1. NaMnGe2O6 [C2/c]: r2SCAN+U volume 11.6 Å³ per atom
2. Ga4Si7Se4 [C2]: GGA-PBE formation energy -0.25 eV per atom